First-principles data

Calculations on W3TiSi8 (P4/mmm) with DFT-r2SCAN yield a density of 8.44 g/cm³, an energy above competing phases of 38 meV/atom, a cohesive energy of 5.83 eV/atom and a states at Fermi level of 0.22 per eV per atom. With the study of doping limits (r²SCAN, against HSE06's band edges), we obtain for hexagonal yttrium oxysulfide a p-type doping limit above the valence-band top of 0.28 eV and a n-type doping limit below the conduction-band bottom of -0.64 eV.